Crystal	Space group	System	Method	Remark	Energy relative to the P-62m order with 0% unlike pairs [meV/atom]
Sc6ZnS2	P-62m	P-62m order with 67% unlike pairs	PET-OMat-S (machine-learned potential)	-	-18.13
Al6Ga2Mn	P-62c	-	DFT-LDA	doubtful: it includes the strain energy of another functional's geometry	59.86